Computed values

PET-OMat-S (machine-learned potential) predicts that B3AlP4 (Amm2) has a volume of 14.0 Å³ per atom. rigid-ion Morse (force field) gives aluminum titanate (Al2TiO5) (Pnnm, No. 58) (under 5 GPa pressure) a volume of 11.3 Å³ per atom. PBEsol+DMFT predicts that Cr2OTeBr2 (Pmmn, No. 59) (under 1 GPa pressure) has a largest lasting moment of a d shell in the paramagnet of 3.975 μB and a largest instantaneous moment of a d shell of 4.096 μB. r2SCAN gives ScInCS (P2/m, No. 10) (+0.5% strain applied along the [001] axis) a longest distance from S to its first shell of neighbours of 2.808 Å and a mean transverse strain of -0.134 %.